{"compound": "BaMo(PO4)2", "space_group": "C2/m", "method": "the filling of voids (a learned potential's choice of filling)", "Li atoms taken up per formula unit": 1}
{"compound": "Li2NiGa4", "space_group": "P4/mmm", "system": "element: Li", "method": "the filling of voids (a learned potential's choice of filling)", "Li atoms taken up per formula unit": 1}